DFT results

- BiSbTe3, two-dimensional structure: DFT-PBEsol lowest optical phonon at the zone centre (negative if imaginary) 42.55 cm⁻¹
- silver lithium oxide AgLiO (P4/mmm), at a pressure of 2.5 GPa: revPBE+D3(BJ) lowest optical phonon at the zone centre (negative if imaginary) 89.89 cm⁻¹
- half-Heusler PdScSb (F-43m), +2.25% (110) biaxial strain: DFT-PBEsol lowest optical phonon at the zone centre (negative if imaginary) 160.0 cm⁻¹
- SnGeO4 (Cmmm), -1% biaxial strain in the (001) plane: DFT-PBE lowest optical phonon at the zone centre (negative if imaginary) 115.4 cm⁻¹
- ordered Ge0.25Si0.75O2 (Immm), -1.5% (010) biaxial strain: rigid-ion Morse (force field) lowest optical phonon at the zone centre (negative if imaginary) 226.2 cm⁻¹
- Ti-Co-Ag-Al compound TiCoAgAl (P4mm), -1.2% (001) biaxial strain: MACE-MPA-0 (machine-learned potential) lowest optical phonon at the zone centre (negative if imaginary) 94.83 cm⁻¹
- tantalum nitride TaN (P63/mmc): DFT-PBEsol lowest optical phonon at the zone centre (negative if imaginary) 124.2 cm⁻¹
- tin silicide SnSi11 (P-4m2), +3% (001) biaxial strain: PET-OMat-S (machine-learned potential) lowest optical phonon at the zone centre (negative if imaginary) 69.09 cm⁻¹
- HgSrPCl (Pmm2): DFT-PBE lowest optical phonon at the zone centre (negative if imaginary) 32.88 cm⁻¹
- Zn2PCl (P-6m2): DFT (LDA) lowest optical phonon at the zone centre (negative if imaginary) -66.65 cm⁻¹
- AuCoSn2 (P3m1): PET-OMat-S (machine-learned potential) lowest optical phonon at the zone centre (negative if imaginary) 39.32 cm⁻¹
- TaSi2CGe2 (P3m1): PET-MAD-S 1.6 (machine-learned potential) lowest optical phonon at the zone centre (negative if imaginary) 66.08 cm⁻¹
- ZnCdSSe (Pmm2), +1.6% axial strain in the [001] direction: DFT-PBE lowest optical phonon at the zone centre (negative if imaginary) 60.57 cm⁻¹
- stishovite (SiO2) (P42/mnm), at 6 GPa: DFT-PBE lowest optical phonon at the zone centre (negative if imaginary) 215.8 cm⁻¹, mean electronic relative permittivity 3.439 [measured: SiO2 (amorphous) at ambient pressure: electronic permittivity 2.15 (high-frequency dielectric constant)]
- YScGaN3 (Imm2): DFT-PBE lowest optical phonon at the zone centre (negative if imaginary) -171.4 cm⁻¹, mean electronic relative permittivity 9.895, long-wavelength refractive index (mean over directions) 3.146
- antiperovskite GaFe3N (Pm-3m): DFT-PBE lowest optical phonon at the zone centre (negative if imaginary) 137.4 cm⁻¹
- ordered In0.25Ga0.75N (P-4m2), +2.4% (001) biaxial strain: SevenNet-l3i5 (machine-learned potential) lowest optical phonon at the zone centre (negative if imaginary) 111.7 cm⁻¹
- Al2GaAsSb2 (Imm2), at a pressure of 1.5 GPa: DFT-PBEsol lowest optical phonon at the zone centre (negative if imaginary) 57.81 cm⁻¹
- hafnium molybdenum nitride HfMo2N3 (Immm): SevenNet-0 (machine-learned potential) lowest optical phonon at the zone centre (negative if imaginary) -146.1 cm⁻¹
- tungsten sulfide WS2, two-dimensional structure, biaxial in-plane strain ε = -1.5%: PET-OMAD-S (machine-learned potential) lowest optical phonon at the zone centre (negative if imaginary) 280.6 cm⁻¹
- neodymium iron sulfide NdFeS3 (Pm-3m): PET-OMat-S (machine-learned potential) lowest optical phonon at the zone centre (negative if imaginary) -144.4 cm⁻¹
- calcium tin oxide Ca2SnO4 (Pbam): DFT-PBE lowest optical phonon at the zone centre (negative if imaginary) 100.4 cm⁻¹
- Au3Cu (Pm-3m), +2% uniaxial strain along [001]: DFT-r2SCAN lowest optical phonon at the zone centre (negative if imaginary) 75.89 cm⁻¹
- wurtzite InN (P63mc), +1.5% uniaxial strain along [1-100], other dimensions held: DFT-PBEsol lowest optical phonon at the zone centre (negative if imaginary) 84.75 cm⁻¹